S4Te2VZr2 (Cm); PET-OMat-S (machine-learned potential) (remark: doubtful: it includes the strain energy of another functional's geometry); E_f -1.08 eV per atom
AsCuS2 (R3m); MACE-MPA-0 (machine-learned potential); E_f -0.04 eV per atom
AgBaCoH6 (F-43m); HSE; E_f -0.23 eV per atom
Ag2Bi2CuFr3 (P-1), P-1 ordered phase, 33% dissimilar pairs; GGA-PBEsol; E_f -0.13 eV per atom
BaSr3Au4Pb4 (C2/m); r²SCAN; E_f -0.68 eV per atom
In2Ga2Se3Te3 (P2/m); HSE06+D3(BJ) (remark: doubtful: it includes the strain energy of another functional's geometry); E_f -0.38 eV per atom
Al5FeMn4 (P4/mmm); HSE (remark: doubtful: it includes the strain energy of another functional's geometry); E_f 0.04 eV per atom
B4Fe4PdPt (P4/m), FM state; r²SCAN (remark: doubtful); E_f -0.10 eV per atom